First-principles data

Task: estimate the rev-vdW-DF2 result for the elementary step Ta(CH3)3(NH)Cl2(ad) → Ta(CH3)2(NH)Cl2(ad) + CH3(ad) on ε-TaN(10-11) terminated by N atoms (remark: this method puts whole depositions too far uphill).
Answer: ΔE of reaction with adsorbates at infinite separation -1.75 eV

Task: estimate the r2SCAN+rVV10 result for an I atom (bonded to Ge of the surface) of reacted SiH2I2 (split into H3IO2Si (with H2O2 from the slab, with no bond to the surface), H (on Ge) and I (on Ge)) on (OH + H)/Ge(100)-(2×1) (one pair per dimer, all OH on one side of the row) (surface coverage 0.78 nm⁻²) (remark: other products may be lower).
Answer: I–Ge bond length to the surface 2.59 Å and Δz above the uppermost heavy atom of the adsorbate-free surface 0.7 Å

Q: What does HSE06 (partly with r2SCAN force constants) + T-matrix and Boltzmann transport give for a Sb(Ga) center in ZnInGaO4 [R3m, No. 160] (ordered model, charge q = 0, n_def = 1×10²⁰ cm⁻³) (remark: the same calculation in r2SCAN missed its lab check; the real, disordered material conducts heat much less well)?
A: The mean defect scattering rate of 0.5 THz phonons is 0.078 ns⁻¹, the mean defect scattering rate of 1 THz phonons is 2.8 ns⁻¹ and the mean defect scattering rate of 2 THz phonons is 62 ns⁻¹.

Q: What does r²SCAN give for a-In-Mg-O (In:Mg = 5:1) containing an H_i defect (-1 charge state, H–In bond lengths 1.88 Å and 1.93 Å, shortest H···O distance 2.44 Å) (remark: a learned potential made the glass; this method's wavenumbers just missed their lab check)?
A: The highest H vibrational frequency in the harmonic approximation is 1442 cm^-1 and the QB(H) is -0.44 e.

Task: estimate the DD-PBE0 on HSE06 geometries result for the Si(Hf)–W(Hf) center in m-HfO2 (q = -2, S = 1, approximate C1 symmetry) (remark: may be spin-contaminated).
Answer: combined contribution of all hafnium atoms to the net spin magnetisation 0.05 electrons, combined contribution of all oxygen atoms to the net spin magnetisation 0.29 electrons, combined contribution of all silicon atoms to the net spin magnetisation -0.59 electrons and combined contribution of all tungsten atoms to the net spin magnetisation 2.25 electrons

Q: What does HSE06 give for a Sr(Hf) center in HfZrO4 [Pc, No. 7] (polar orthorhombic phase, Hf and Zr in alternate (001) planes, charge -1, spin 1/2, about C1 symmetry, nucleus: Hf with 7 O at 2.03 to 2.26 Å, 2.08 Å from the atom with the most spin) (remark: this charge is never the stable one)?
A: The Voronoi spin population of the atom is -0.014 electrons, the PAW-sphere s spin population of the atom is -0.001 electrons, the Np↑ − Np↓ in the atom's PAW sphere is -0.001 electrons and the atomic d spin population ρd (PAW sphere) is -0.013 electrons.

Q: What does r2SCAN+rVV10 give for Pt3 cluster adsorbed on clean RuAl(110) (minimum-energy configuration found, non-reacted with the surface) (remark: this method missed its lab check; the program warned about an electronic state; the slab's magnetism may be an artefact)?
A: The average adatom–adatom binding energy per atom of the cluster, isolated-adatom reference (positive = attractive) is 0.18 eV, the binding energy of one atom to the rest of the adsorbed cluster, relative to an isolated adatom (positive if bound) is 0.56 eV, the energy per atom above the bulk-metal reference is 0.09 eV and the per-atom atomization energy of the supported cluster, to free atoms and the bare surface is 6.02 eV.

Task: estimate the LAK on r2SCAN geometries result for a Ga atom (bonded to 4 O; 3.98 Å from the defect) at an O vacancy holding one H (charge +1; as H on metal; the missing O was bonded to 1 In and 2 Ga; nearest metals Ga at 2.0 Å, In at 2.1 Å, Ga at 2.2 Å, Ga at 3.1 Å and In at 3.6 Å) in amorphous InGaZnO_x (In/Ga/Zn molar ratio 1/4/1) (remark: such values missed their lab check; a learned potential made the glass).
Answer: ⁷¹Ga quadrupolar coupling constant C_Q -9.5 MHz

Q: What does PBEsol ΔSCF on r2SCAN+rVV10 geometries give for a surface Si atom (bonded to O and 2 Si, and to O of the adsorbate; 1.4 Å below the adsorbate-free surface's top heavy atom) beside reacted HCHO (inserted into a surface Si-Si bond) on (OH + H)/Si(100)-(2×1) (one pair per dimer, all OH on one side of the row) (surface coverage 0.85 nm⁻²) (remark: the surface is metastable, as it has a lower form; other products may be lower)?
A: The EB(Si 2p3/2) (adsorbate-free surface E_vac = 0, calibrated to one experimental line) is 105.21 eV and the XPS chemical shift of Si 2p3/2 from the substrate component is 1.50 eV.

Q: What does r2SCAN ΔSCF give for an O atom (neighbours Ga at 2.04 Å (which has 5 O), In at 2.19 Å (4 O), In at 2.20 Å (4 O), In at 2.21 Å (5 O); 2.54 Å from the defect) at an O vacancy with one H 2.5 Å away (charge -1; as H on metal; the missing O was bonded to 4 In; the metals nearest to the vacant site are In at 1.9 Å, In at 2.0 Å, In at 2.0 Å, In at 2.4 Å and In at 3.7 Å) in amorphous InGaZnO_x (In/Ga/Zn molar ratio 4/1/1) (remark: not checked against measurements; a learned potential made the glass; the structure isn't a minimum in HSE06; it may ionize in a larger cell; metals trap two of the electrons, and in HSE06 such forms are almost never as stable as charge +1; includes a lasting rearrangement of the glass; without the cell's charged background, about 0.2 eV higher per unit of positive charge)?
A: The EB(O 1s) − ⟨EB(O 1s, defect-free film)⟩ is 0.17 eV.

Q: What does PBEsol with a finer k-mesh on r2SCAN+rVV10 geometries give for a shorted capacitor of wurtzite Al0.67Sc0.33N (0001) between Mo(110) electrodes (8 cation planes thick, ordered alloy with zigzag chains of the rarer cation, bcc Mo strained to fit the film, abrupt single-domain model, with 1/3 N added for each outermost cation at its top interface, at the top electrode) (remark: the same calculation in r2SCAN+rVV10 missed its lab check; an electrode reconstructed; includes any change in the interface's bonding)?
A: The ΔΦB for electrons (P away from electrode − P toward electrode) is -0.37 eV.

Q: What does r²SCAN give for a free-standing 0.51 nm thick (100) film of ScAl [Pm-3m] (3 atomic layers, both faces Al-terminated, 300 K, current along [010]) (remark: not checked against measurements; another spin state competes)?
A: The ballistic conductance per unit width G/W is 4.36 G₀/nm, the specific ballistic conductance Gb/A is 0.668 ×10¹⁵ S/m², the ballistic conductance per unit area relative to bulk is 1.76 and the bulk-normalized conductivity (CRTA, same τ as bulk) is 2.27.